First-principles data

formula; symmetry; method; result
NbNCl; Pmn2_1; SevenNet-0 (machine-learned potential); "G_VRH 6.76 GPa; Hill-averaged Young's modulus 16.97 GPa; ν (Hill average) 0.255; longitudinal sound speed in the polycrystalline material 2.442 km/s; polycrystalline transverse sound velocity 1.400 km/s; ΘD (elastic) 163.2 K"
Ga2AlAs3; Cm; PET-OMat-S (machine-learned potential); "G_VRH 39.36 GPa; Hill-averaged Young's modulus 97.43 GPa; highest zone-center phonon frequency of the computed cell 343.9 cm⁻¹; energy relative to the Imm2 ordering -0.263 meV atom⁻¹"
CuRu3Al2; P-3m1; PET-OMat-S (machine-learned potential); "G_VRH 89.04 GPa; Hill-averaged Young's modulus 233.1 GPa; elastic tensor component C11 356.1 GPa; elastic tensor component C12 143.4 GPa; elastic tensor component C13 109.2 GPa; elastic tensor component C33 392.1 GPa"
V3AlC2; P6_3/mmc; MACE-MPA-0 (machine-learned potential); "G_VRH 131.6 GPa; Hill-averaged Young's modulus 331.9 GPa; elastic tensor component C11 389.1 GPa; elastic tensor component C12 140.3 GPa; elastic tensor component C13 158.2 GPa; elastic tensor component C33 392.9 GPa"